First-principles data

Within r²SCAN+rVV10, the reaction Al-O + H2O → Al-OH + H-O of one molecule with one Al-O bond in Al$_{2}$O$_{3}$ in the amorphous state (lowest value found among bonds of this type) (remark: barely checked against measurements; a learned potential made the glass; probably about 0.2 eV too low, to judge by coupled cluster on molecules; the search is unsure in glasses with a metal; includes a lasting rearrangement of the glass) is found to have a barrier height ΔE‡ relative to the infinitely separated molecule and glass of -0.94 eV. Within r²SCAN+rVV10, the reaction Mo(cht)(CO)3 → C10H7MoO3* + H* (by C-H scission, on the surface's metal atoms; Mo(cht)(CO)3 = tricarbonyl(cycloheptatriene)molybdenum) on clean (100)-oriented TiN surface (in-plane cell area 1.16 nm²) (remark: this method missed its lab check on barriers) is found to have an energy of the transition state with respect to the separated reactants of -0.71 eV. Within rev-vdW-DF2//r²SCAN+rVV10, the reaction O-H* + MoO2Br2 → O-MoO2Br* + HBr at a full inhibitor layer of (dimethylamino)trimethylsilane (bound by SiMe3(NMe2) + H* → SiC3H9* + C2H7N; 2.8 per nm²), less one molecule per cell, on amorphous SiO2 with 4.1 OH per nm² (1.45 nm² cell) (remark: not checked against measurements; one patch of a glass that a learned potential made; the slab has a lower form) is found to have an energy of the transition state with respect to the separated reactants of 0.38 eV, an activation barrier from the adsorbed state of 0.86 eV, a transition-state energy difference between the inhibited and uninhibited surfaces (inhibited − uninhibited, each at its best site) of 0.23 eV, an energy of the adsorbed products relative to the separated reactants of -0.07 eV and a reaction energy between isolated reactants and isolated products of 0.26 eV. Within HSE06-D3(BJ)//r²SCAN+rVV10, the reaction [C4H4N]* + HfCp(NMe2)3 → NMe2* + [C4H4N]Hf(C5H5)(NMe2)2 (HfCp(NMe2)3 = (cyclopentadienyl)tris(dimethylamido)hafnium) at a full inhibitor layer of pyrrole (bound by pyrrole + OH* → C4H4N* + H2O; 3.3 per nm²), less one molecule per cell, on amorphous HfO$_{2}$ surface bearing 6.7 OH groups per nm² (in-plane cell area 1.19 nm²) (remark: not checked against measurements; from a constrained structure, not a true saddle; one patch of a glass that a learned potential made) is found to have an energy of the transition state with respect to the separated reactants of -0.18 eV and an activation barrier from the adsorbed state of 1.42 eV. Within rev-vdW-DF2//r²SCAN+rVV10, the reaction Hf(NEtMe)4 → C12H31HfN4* + H* (by C-H scission; Hf(NEtMe)4 = tetrakis(ethylmethylamido)hafnium) at a full inhibitor layer of 3-hexyne (bound by hexyne → C6H9* + ½ H2; 3.4 per nm²) on bare W(110) surface (in-plane cell area 1.48 nm²) (remark: not checked against measurements) is found to have an energy of the transition state with respect to the separated reactants of 1.47 eV, an activation barrier from the adsorbed state of 2.19 eV, a transition-state energy difference between the inhibited and uninhibited surfaces (inhibited − uninhibited, each at its best site) of 4.29 eV and an energy of the adsorbed products relative to the separated reactants of 0.74 eV. Within RPBE//r²SCAN+rVV10, the reaction C4H9S* + H2O → BuSH + OH* at a full inhibitor layer of butanethiol (bound by BuSH → C4H9S* + ½ H2; 5.9 per nm²) on bare Mo(110) (1.54 nm² cell) (remark: r2SCAN+rVV10 missed its lab check on layers' densities and losses; a higher saddle may lie on the way) is found to have an energy of the transition state with respect to the separated reactants of 1.44 eV and a greatest barrier out of a local minimum on the reaction path of 0.49 eV. Within optB88-vdW//r²SCAN+rVV10, the reaction MoCl5 → MoCl4* + Cl* at a full inhibitor layer of acetic acid (bound by AcOH + OH* → C2H3O2* + H2O; 5.7 per nm²) on model of the native oxide film on cobalt, wurtzite CoO(0001) with bridging OH at a surface density of 5.7 nm⁻² (in-plane cell area 1.40 nm²) (remark: not checked against measurements; a higher saddle may lie on the way; from a constrained structure, not a true saddle; its electronic state is in doubt; the constraint may raise the top; this method nearly closes the oxide's gap) is found to have an energy of the transition state with respect to the separated reactants of 1.81 eV and a transition-state energy difference between the inhibited and uninhibited surfaces (inhibited − uninhibited, each at its best site) of 5.77 eV. The reaction Hf(NMe2)4 → Hf(NMe2)3* + NMe2* (Hf(NMe2)4 = tetrakis(dimethylamido)hafnium) at a full inhibitor layer of 3-hexyne (bound by hexyne → C6H9* + ½ H2; 3.2 per nm²) on bare Ru(0001) surface (in-plane cell area 1.57 nm²) was studied in optB88-vdW//r²SCAN+rVV10 (remark: not checked against measurements; from a constrained structure, not a true saddle), where its energy of the transition state with respect to the separated reactants equals 2.63 eV, its activation barrier from the adsorbed state equals 3.70 eV and its transition-state energy difference between the inhibited and uninhibited surfaces (inhibited − uninhibited, each at its best site) equals 5.19 eV.